First-principles data

r2SCAN+rVV10 run on P4O8 in C2/c finished: P 3p orbital occupancy per atom = 1.5, normalized first moment of the occupied P 3p projected density of states about the VBM = -5.11 eV, O 2p orbital occupancy per atom = 4.9, normalized first moment of the occupied O 2p projected density of states about the VBM = -4.20 eV
DFT (r2SCAN) run on tetragonal LaHfZn2 in P4/mmm, no. 123 finished: La 5d orbital occupancy per atom = 2.7, E_F-referenced center of mass of the occupied La 5d partial DOS = -1.64 eV, La 4f orbital occupancy per atom = 0.2, E_F-referenced center of mass of the occupied La 4f partial DOS = -1.04 eV, Hf 5d orbital occupancy per atom = 3.5, E_F-referenced center of mass of the occupied Hf 5d partial DOS = -1.90 eV
DFT (r2SCAN) run on orthorhombic Rh6Zn5In in Immm, no. 71 finished: In 5p orbital occupancy per atom = 2.4, E_F-referenced center of mass of the occupied In 5p partial DOS = -3.74 eV
r2SCAN+rVV10 run on hexagonal Ba3SnN in P6_3/mmc, no. 194 finished: N 2p orbital occupancy per atom = 4.7, E_F-referenced center of mass of the occupied N 2p partial DOS = -1.34 eV
DFT (r2SCAN) run on Sr2LaAg6 in P6/mmm finished: La 5d orbital occupancy per atom = 2.2, E_F-referenced center of mass of the occupied La 5d partial DOS = -2.09 eV, La 4f orbital occupancy per atom = 0.1, E_F-referenced center of mass of the occupied La 4f partial DOS = -1.89 eV, Ag 4d orbital occupancy per atom = 9.9, E_F-referenced center of mass of the occupied Ag 4d partial DOS = -5.03 eV
r2SCAN+rVV10 run on Cs2Mg(SCN)4·2H2O in C2/c finished: Cs 5p orbital occupancy per atom = 6.0, normalized first moment of the occupied Cs 5p projected density of states about the VBM = -7.10 eV, C 2p orbital occupancy per atom = 2.1, normalized first moment of the occupied C 2p projected density of states about the VBM = -3.96 eV, O 2p orbital occupancy per atom = 5.1, normalized first moment of the occupied O 2p projected density of states about the VBM = -5.40 eV
DFT (r2SCAN) run on monoclinic Y2Mg2Ge3 in C2/m, no. 12 finished: Y 4d orbital occupancy per atom = 2.0, E_F-referenced center of mass of the occupied Y 4d partial DOS = -2.08 eV, Ge 4s orbital occupancy per atom = 1.5, E_F-referenced center of mass of the occupied Ge 4s partial DOS = -8.16 eV, Ge 4p orbital occupancy per atom = 3.6, E_F-referenced center of mass of the occupied Ge 4p partial DOS = -1.88 eV
r2SCAN+rVV10 run on monoclinic RbNp2SbS8 in Cm, no. 8 finished: Rb 4p orbital occupancy per atom = 6.0, normalized first moment of the occupied Rb 4p projected density of states about the VBM = -10.49 eV, Np 6d orbital occupancy per atom = 2.3, Np 5f orbital occupancy per atom = 3.9, normalized first moment of the occupied Np 5f projected density of states about the VBM = -1.27 eV, Sb 5s orbital occupancy per atom = 1.8
DFT (r2SCAN) run on orthorhombic Y6Rh5Au in Cmmm, no. 65 finished: Y 4d orbital occupancy per atom = 2.0, E_F-referenced center of mass of the occupied Y 4d partial DOS = -2.51 eV, Rh 4d orbital occupancy per atom = 8.4, E_F-referenced center of mass of the occupied Rh 4d partial DOS = -2.43 eV, Au 5d orbital occupancy per atom = 9.5, E_F-referenced center of mass of the occupied Au 5d partial DOS = -5.44 eV
r2SCAN+rVV10 run on monoclinic C10H10N12NiO2 in P2_1/c, no. 14 finished: N 2p orbital occupancy per atom = 3.3, normalized first moment of the occupied N 2p projected density of states about the VBM = -4.38 eV, H 1s orbital occupancy per atom = 0.5, normalized first moment of the occupied H 1s projected density of states about the VBM = -6.60 eV
r2SCAN+rVV10 run on triclinic C9H16ClCuNO8 in P-1, no. 2 finished: N 2p orbital occupancy per atom = 2.6, normalized first moment of the occupied N 2p projected density of states about the VBM = -6.15 eV, H 1s orbital occupancy per atom = 0.5, normalized first moment of the occupied H 1s projected density of states about the VBM = -6.52 eV, Cu 3d orbital occupancy per atom = 9.2, normalized first moment of the occupied Cu 3d projected density of states about the VBM = -1.87 eV
DFT (r2SCAN) run on tetragonal Y2Ni3RuGa4 in P-4m2, no. 115 finished: Ga 4s orbital occupancy per atom = 1.2, E_F-referenced center of mass of the occupied Ga 4s partial DOS = -6.85 eV, Ga 4p orbital occupancy per atom = 2.3, E_F-referenced center of mass of the occupied Ga 4p partial DOS = -2.95 eV
DFT (r2SCAN) run on orthorhombic LiEuTiO4 in Pbcm, no. 57 finished: O 2p orbital occupancy per atom = 4.9, normalized first moment of the occupied O 2p projected density of states about the VBM = -2.78 eV
r2SCAN+rVV10 run on monoclinic Rb3K4AgBr8 in C2/m, no. 12 finished: Rb 4p orbital occupancy per atom = 6.0, normalized first moment of the occupied Rb 4p projected density of states about the VBM = -9.37 eV, K 3p orbital occupancy per atom = 6.0, normalized first moment of the occupied K 3p projected density of states about the VBM = -12.23 eV, Ag 4d orbital occupancy per atom = 10, normalized first moment of the occupied Ag 4d projected density of states about the VBM = -1.58 eV
DFT (r2SCAN) run on tetragonal Er2Ti2O5S2 in I4/mmm, no. 139 finished: S 3p orbital occupancy per atom = 4.7, normalized first moment of the occupied S 3p projected density of states about the VBM = -1.83 eV
r2SCAN+rVV10 run on rhombohedral Cs4YNp3S8 in R-3m, no. 166 finished: S 3p orbital occupancy per atom = 4.8, normalized first moment of the occupied S 3p projected density of states about the VBM = -3.25 eV